Calculated properties

Calculations on the (100) surface of ScIn2N3 (Cmc21) (10.7 Å film) with DFT (r2SCAN) yield an E_surf of 1.5 J/m^2. With DFT (PBE), we obtain for Sn2Si3CGe4 (Cm) (remark: doubtful: it includes the strain energy of another functional's geometry) an E_f of 0.3 eV/atom. Calculations on the (100) surface plane of MnP-type PtSi (11.2 Å thick layer) with optB88-vdW yield a theoretical VBM–CBM gap of 0.0 eV. Experimentally, bulk PtSi (B31, Pnma) has a band gap of 0 eV (a metal, no gap). Calculations on Ga1 Se4 V1 (I-4) with DFT-LDA yield a theoretical HOMO-LUMO energy gap ΔE_HL of 0.000 eV. With DFT (PBEsol), we obtain for a (100) film of NbMo (about 8 Å thick, with Ta for the outermost Mo) (remark: doubtful) a density of states within about 0.2 eV of the Fermi energy of 1.037 states/eV per atom. Calculations on Hf at the Nb position (Hf_Nb) in C2 Nb1 Si1 Ta2 (I4mm) (site fraction 1/5) with DFT (PBEsol) yield a density of states within about 0.4 eV of the Fermi energy of 0.340 states/eV per atom. With DFT-LDA, we obtain for the (11-20) surface plane of Ni1 Pt1 Te2 (R3m) (3.9 Å thick layer) a conduction band minimum below the vacuum level of 5.0 eV. Calculations on Cr1 F4 Na1 (P2/m) with DFT (r2SCAN) yield a magnetization M of 0.5 μB per atom. Calculations on the (101) surface plane of Cs1 Mn2 P2 (I4/mmm) (3.7 Å thick layer) with DFT-LDA (remark: doubtful: it includes the strain energy of another functional's geometry) yield an E_surf of 1.1 J/m^2. With DFT (PBEsol), we obtain for the (110) surface plane of N2 Sc1 Y1 (P4/mmm) (9.4 Å thick layer) an E_surf of 1.0 J/m^2. Calculations on the (001) surface plane of Ge1 O2 (P43212) (9.1 Å thick layer) with HSE06@PBE yield a theoretical VBM–CBM gap of 3.7 eV. When bulk Ge1 O2 (rutile, P42/mnm) is measured, the optical gap is 5.35 eV (direct-allowed transition). With DFT (PBEsol), we obtain for the (11-20) surface of HfNbCN (R3m) (6.4 Å film) an electron work function of 3.4 eV. Calculations on the (001) surface plane of B1 Co1 (Pnma) (7.8 Å thick layer) with DFT (PBEsol) yield an E_surf of 3.6 J/m^2. With DFT-LDA, we obtain for the (001) surface plane of I1 Li1 (Fm-3m) (11.8 Å thick layer) a conduction band minimum below the vacuum level of 2.1 eV. Measurements on I1 Li1 (Fm-3m) find an electron affinity of 1.4 eV. Calculations on a neutral Nb-site vacancy (V_Nb) in C1 Nb1 Ti1 (P3m1) (relative to the pure elements, supercell of 27 atoms) with DFT (r2SCAN) yield a defect formation energy of 4.7 eV. With PBEsol+D3(BJ), we obtain for zinc-blende BP (F-43m) a theoretical VBM–CBM gap of 1.1 eV. Experimentally, it has a band gap of 2.0 eV (zinc blende). Calculations on Hg at the Al position (Hg_Al) in Al1 Ga1 P1 Sb1 (P3m1) (25% Hg substitution) with DFT-LDA yield a theoretical HOMO-LUMO energy gap ΔE_HL of 0.000 eV. Calculations on the (110) surface plane of Al2 Rh1 Ru1 (P4/mmm) (8.4 Å thick layer) with DFT-LDA (remark: doubtful: it includes the strain energy of another functional's geometry) yield an E_surf of 2.6 J/m^2. Calculations on a two-dimensional structure of S1 Se1 W1 (R3m) (4-layer) with PBE+D3(BJ) yield a cleavage energy of 0.7 J/m^2. With MACE-MPA-0 (machine-learned potential), we obtain for the (110) surface plane of β-brass (CuZn) (8.4 Å thick layer) an E_surf of 1.0 J/m^2. With DFT (PBE), we obtain for the (100) surface plane of Ge2 W1 (I4/mmm) (8.4 Å thick layer) an average distance from each atom to its closest neighbor of 2.654 Å, a slab thickness between the outermost nuclei of 6.810 Å and a smallest interatomic separation of 2.568 Å. With optB88-vdW, we obtain for a sheet of HfZrS4 (P2/m) (2 layers) a cleavage energy of 0.4 J/m^2. With DFT (PBE), we obtain for neutral antisite Sc on the Fe sublattice (Sc_Fe) (3-fold site) in Bi1 Fe2 O6 Sc1 (R3) (relative to the pure elements, supercell of 40 atoms) a defect formation energy of -5.3 eV. With HSE06+D4, we obtain for the (11-20) surface plane of Hg2 S2 Se1 Zn1 (P3m1) (6.2 Å thick layer) a theoretical minimum direct band gap of 1.975 eV. Calculations on Ge3 O8 Sn1 (P2) with DFT (PBE) (remark: doubtful: it includes the strain energy of another functional's geometry) yield an E_f of -1.5 eV/atom. Calculations on the (11-20) surface plane of In2 N1 P1 (P3m1) (7.6 Å thick layer) with PET-OMAD-S (machine-learned potential) yield an E_surf of 0.5 J/m^2. With PET-OMat-S (machine-learned potential), we obtain for Co3 Ni2 Pt2 (I4/mmm) a bulk modulus B_0 of 201 GPa. With SevenNet-l3i5 (machine-learned potential), we obtain for Cd1 Cu2 La2 (Cmmm) a bulk modulus B_0 of 52 GPa. Calculations on In2PO5 (P-1) with DFT (r2SCAN) yield an E_f of -2.1 eV/atom. With DFT (PBE), we obtain for a neutral S-on-W antisite in a sheet of WS2 (36-atom cell, W-rich) (remark: doubtful: it includes the strain energy of another functional's geometry) a defect formation energy of 7.7 eV. With DFT (r2SCAN), we obtain for the (11-20) surface of TiNb2MoN4 (P-6m2) (7.3 Å film) a density of states within about 0.2 eV of the Fermi energy of 0.644 states/eV per atom. With DFT (PBEsol), we obtain for the (001) surface plane of Hf1 Se2 (P21/c) (6.5 Å thick layer) a VBM depth below vacuum of 6.0 eV.